Simulation summary

crystal	symmetry	system	theory	remark	change in defect formation energy at -1.5% volumetric strain under hydrostatic deformation, charge state 0 [meV]	change in defect formation energy at +1.5% volumetric strain under hydrostatic deformation, charge state 0 [meV]	change in defect formation energy at -2% biaxial strain in the (001) plane for charge state 0 [meV]	change in defect formation energy at +2% biaxial strain in the (001) plane for charge state 0 [meV]	strain-induced shift in formation energy for charge state q = 0, uniaxial stress along [100], ε = -1% [meV]	strain-induced shift in formation energy for charge state q = 0, uniaxial stress along [100], ε = +1% [meV]
InGaZnO4	P2/m	vacancy of In, with its cations ordered, in its lowest form at each charge	HSE06	a doubtful state; the supercell may bias an open shell's anisotropy; not checked against measurements	112	-143	-268	41	-34	20